Sn(NO3)4(s), molecular solid crystallizing in P21/c, primitive cell containing 4 formula units by rev-vdW-DF2 -> average Sn–O bond length 2.204 Å, shortest O···N contact between neighbouring molecules 2.87 Å, closest approach of oxygen atoms in different molecules 2.89 Å, closest approach of nitrogen atoms in different molecules 3.75 Å, shortest Sn···O contact between neighbouring molecules 3.96 Å
gas-phase dissociative ionization e⁻ + BMe2F → BMe2⁺ + F + 2 e⁻ by r²SCAN-D4//ωB97X-D3(BJ) (remark: not checked against measurements) -> 0 K thermochemical limit for the reaction 13.23 eV
iPrOH adsorbed on hydroxylated rutile SnO2(110), with 4.7 terminal OH and 4.7 bridging OH per nm², not dissociated, surface concentration 0.78E14 cm-2 by r²SCAN+rVV10 (remark: not checked against measurements; depends on the slab's thickness) -> adsorption energy, defined as E(adsorbate/surface) − E(surface) − E(free adsorbate) -0.80 eV
isolated Mo adatom on a pseudomorphic W monolayer on Ta(110) by r²SCAN+rVV10 (remark: this method missed its lab check on metal adatoms; the added element's arrangement is assumed) -> Ead, free-atom reference (negative for exothermic adsorption) -5.183 eV
α-cristobalite SiO2(101) with 4.9 single silanols per nm², band of the bend of OH bonded to Si (the lower in wavenumber of 2 such; 3 modes per cell) at the reacting site after the step O-H* + SiPh(OMe)3 → O-SiPh(OMe)2* + MeOH, 1.6 nm² cell by rev-vdW-DF2 (remark: not checked against measurements; the product may have lower forms) -> surface-normal component of the infrared intensity per cell 160 km/mol
conversion of adsorbed CH3C(O)O and adsorbed oxygen into adsorbed CH2C(O)O and adsorbed OH on Cu(111) by optB88-vdW//rev-vdW-DF2 (remark: the same calculation in rev-vdW-DF2 missed its lab check; no saddle was found on the path) -> energy barrier of the proposed pathway from the isolated adsorbed reactants 1.07 eV
bare a-InGaZnO4 surface, surface Zn atom (bonded to 3 O, and to N of the adsorbate; 1.5 Å below the adsorbate-free surface's top heavy atom) beside intact adsorbed trisilylamine, adsorbate coverage of 0.86 per nm² by r²SCAN ΔSCF on r²SCAN+rVV10 geometries (remark: its lab check passed, but had no case like this; one small patch, and a learned potential made the glass; at best metastable, as a reacted form is lower) -> zinc 2p3/2 core-electron binding energy shift (ΔCEBE) from the same level in the substrate 0.28 eV, Zn 2p3/2 CLS in the initial-state approximation, relative to the substrate peak 0.31 eV, screening component of the substrate-referenced zinc 2p3/2 binding-energy shift -0.03 eV
short-circuited metal-insulator-metal stack (metal: Au(111), insulator: wurtzite AlN(0001)), monodomain ferroelectric 8 cation layers thick, fcc Au strained to be commensurate with it, sharp interfaces, layers indexed from the interface where P points into the film by r²SCAN+rVV10 (remark: not checked against measurements; the electrode is strained by up to 6.6%) -> DOS at the Fermi level in cation layer 1 0.0020 per eV per cation, DOS at the Fermi level in cation layer 2 0.00076 per eV per cation, DOS at the Fermi level in cation layer 3 5.7e-05 per eV per cation, DOS at the Fermi level in cation layer 4 9e-06 per eV per cation, DOS at the Fermi level in cation layer 5 7.1e-05 per eV per cation, DOS at the Fermi level in cation layer 6 0.00025 per eV per cation